First-principles data

crystal & symmetry & functional & density of states within about 0.4 eV of the Fermi level [states/eV per atom] \\
\hline
TaNbCN & Pmn21 & DFT-PBEsol & 0.505 \\